DFT results

We ran r²SCAN on cesium octahydrotriborate [No. 63] and found that its mean onsite force constant of the cesium atoms is 24 N/m, its mean onsite force constant of the boron atoms is 460 N/m and its mean onsite force constant of the hydrogen atoms is 144 N/m.
We ran r²SCAN on manganese(II) hexacyanoruthenate(II) [No. 162] and found that its mean onsite force constant of the manganese atoms is 99 N/m, its mean onsite force constant of the ruthenium atoms is 575 N/m, its mean onsite force constant of the carbon atoms is 687 N/m and its mean onsite force constant of the nitrogen atoms is 597 N/m.
When RbCr$_{3}$S$_{3}$ [No. 176] is calculated with r²SCAN, the mean onsite force constant of the rubidium atoms is 23 N/m, the mean onsite force constant of the chromium atoms is 151 N/m and the mean onsite force constant of the sulfur atoms is 122 N/m.
When GeSbF$_{5}$ [No. 1] is calculated with r²SCAN+rVV10, the mean onsite force constant of the germanium atoms is 201 N/m, the mean onsite force constant of the antimony atoms is 309 N/m and the mean onsite force constant of the fluorine atoms is 104 N/m.